{"compound": "reaction Rh(C2H4)2(Cp)* → Rh(C2H4)2* + (Cp)* on Rh(111) precovered with 12.7 H per nm²", "system": "1.57 nm² surface supercell", "method": "rev-vdW-DF2", "remark": "DFT didn't follow the whole path; the saddle is mainly another motion than the bond's breaking", "Rh-C distance in the transition state (breaking bond) [Å]": 2.28, "magnitude of the transition state's imaginary frequency (rigid slab) [cm-1]": 91, "net Bader charge on the adsorbate in the transition state [e]": 0.12, "zero-point correction to the forward barrier [eV]": -0.08}